Simulation summary

Task: estimate the GGA-PBE result for BaMgSe2 in #166 (at 4 GPa).
Answer: lowest zone-centre optic mode frequency (negative when imaginary) 101.3 1/cm

Task: estimate the MACE-MPA-0+D3(BJ) (machine-learned potential) result for K2HgTiTe4 in #121 (-1.5% biaxial strain in the (001) plane).
Answer: lowest zone-centre optic mode frequency (negative when imaginary) 23.14 1/cm

Task: estimate the MACE-MPA-0 (machine-learned potential) result for La3BiAl2O9 in P4/mmm.
Answer: lowest zone-centre optic mode frequency (negative when imaginary) -295.4 1/cm

Q: What does GGA-PBE give for alpha-NaOH in Cmcm (-1.5% uniaxial strain along [010])?
A: The lowest zone-centre optic mode frequency (negative when imaginary) is -236.4 1/cm.